Computed values

VMoGe4 (C2/m) | GAM | volume per atom 14.4 Å^3/atom
potassium copper sulfide (KCuS) (P-6m2, no. 187) | SG4 | C13 15.32 GPa | C33 60.97 GPa | C44 19.34 GPa | Poisson's ratio νH in the Hill approximation 0.247 | vL (polycrystal) 4.929 km s⁻¹ | polycrystalline shear wave velocity 2.857 km s⁻¹
CsInBr3 (Imm2), -1.5% biaxial strain in the (001) plane | DFT (PBEsol) | static dielectric constant ε0 5.5
indium sulfide (In4S3) (R-3m, no. 166) | optB86b-vdW | volume per atom 23.9 Å^3/atom
CsRbLi4BiSb (Pmm2), at 2 GPa | hybrid DFT (HSE06) | calculated minimum direct band gap 1.238 eV
indium hafnium antimonide (InHfSb) (P4/nmm, no. 129) | r2SCAN+SOC | volume per atom 24.1 Å^3/atom
Hf2TiN (P63/mmc) | DFT (PBEsol) | C33 302.7 GPa | C44 70.38 GPa | Poisson's ratio νH in the Hill approximation 0.268 | vL (polycrystal) 4.955 km s⁻¹ | polycrystalline shear wave velocity 2.788 km s⁻¹ | Debye temperature ΘD from the average sound velocity 367.9 K
SnCoCl4F2 (P-1, no. 2) | hybrid DFT (HSE06) | electron effective mass 0.69 m₀
intermetallic Pt2CuAl (Pmmm, no. 47) | LAK | formation enthalpy -0.73 eV/atom
LiIrSe2 (P-3m1), on the lattice of LiIrS2 | DFT (LDA) (remark: doubtful) | average high-frequency dielectric constant 20.98 | long-wavelength index of refraction (isotropic average) 4.580
AgPO3 (C2/m) | r2SCAN50 | calculated minimum direct band gap 5.584 eV
Rb3OBr (Pm-3m) | DFT (r2SCAN) | electron effective mass 0.36 m₀
GeZr4S3Se7 (P3m1, no. 156) | optB88-vdW | volume per atom 24.7 Å^3/atom
hafnium gallium tin nitride (Hf4GaSnN2) (P-6m2, no. 187) | r2SCAN+SOC | formation enthalpy -1.15 eV/atom
intermetallic MgScZr (I4mm, no. 107) | TM (remark: doubtful: it includes the strain energy of another functional's geometry) | formation enthalpy -0.04 eV/atom
tantalum palladium sulfide (TaPdS2) (R-3m, no. 166) | PET-OMat-S (machine-learned potential) | lowest optical-branch frequency at the BZ center (negative for an imaginary mode) 64.79 1/cm
Bi2STeBr2 (P3m1, no. 156), constrained to the Bi2STeCl2 lattice | PET-MAD-S 1.6+D3(BJ) (machine-learned potential) (remark: without LO-TO splitting) | top zone-centre optical mode 253 1/cm
AlGaCdSeS2Te (P1, no. 1) | DFT (r2SCAN) (remark: doubtful) | harmonic mean of the directional hole effective masses 0.475 m₀
Sc2S2Te (Immm), +3% biaxial strain in the (100) plane | PBEsol on HSE06 bands + SOC | directionally averaged electron mobility at 300 K 42.47 cm² V⁻¹ s⁻¹ | average in-plane electron mobility at 300 K (strain plane) 46.16 cm² V⁻¹ s⁻¹ | μn (300 K, normal to strain plane) 35.10 cm² V⁻¹ s⁻¹ | hole mobility at 300 K averaged over x, y and z 115.7 cm² V⁻¹ s⁻¹ | mean mobility of holes parallel to the strained plane at 300 K 59.59 cm² V⁻¹ s⁻¹ | component of the hole mobility tensor normal to the strained plane at 300 K 227.9 cm² V⁻¹ s⁻¹
lanthanum lutetium aluminum oxide (La2LuAlO6) (P2_1/c, no. 14) | DFT (r2SCAN) | static dielectric constant ε0 25.6
Ta4NiIr7 (C2/m), -2% biaxial strain in the (001) plane | OFR2 | average DOS within approximately ±0.4 eV of the Fermi level 0.563 states/eV per atom
GeS2 (I-42d, no. 122), P = 4 GPa | GW (G0W0@PBE) | calculated minimum direct band gap 3.425 eV
Ta3Mo2 (R-3m) | vdW-DF3-opt2 | volume per atom 16.8 Å^3/atom
In4Se5S (Cm), +2.4% uniaxial strain along [010] | PET-OMat-S+D3(BJ) (machine-learned potential) | lowest optical-branch frequency at the BZ center (negative for an imaginary mode) -25.07 1/cm
Zn3Mg3GeS8 (C2/m, no. 12) | B3LYP+SOC | calculated minimum direct band gap 1.469 eV
CsRbLi3I5 (Cm) | hybrid DFT (HSE06) | calculated minimum direct band gap 4.851 eV
TiHfZnMgN4 (P2/m, no. 10), (001) plane strained biaxially by +2.4% | MACE-MPA-0+D3(BJ) (machine-learned potential) | volume per atom 10.7 Å^3/atom
La2YAlO6 (R-3) | DFT (PBEsol) | formation enthalpy -3.45 eV/atom
intermetallic MnGaSn (I4mm, no. 107), +1.5% biaxial strain in (001), no Poisson relaxation | PBEsol+DMFT | maximum long-time d-shell magnetic moment in the paramagnetic phase 3.249 μB | instantaneous d-shell moment (maximum over sites) 3.454 μB
HfSiC2 (P6_3mc, no. 186) | DFT (PBEsol) (remark: doubtful) | average high-frequency dielectric constant 12.78 | average κL at 300 K 32.06 W/m·K | phonon thermal conductivity perpendicular to the c-axis at 300 K 38.31 W/m·K | c-axis lattice thermal conductivity at 300 K 19.56 W/m·K | isotopically pure lattice thermal conductivity κ_pure at 300 K, averaged over x, y and z 32.89 W/m·K | long-wavelength index of refraction (isotropic average) 3.574
intermetallic PdAu (R-3m, no. 166) | OFR2 | calculated E_gap 0.00 eV
strontium zinc phosphide (SrZn2P2) (I4/mmm, no. 139) | DFT (PBEsol) | formation enthalpy -0.63 eV/atom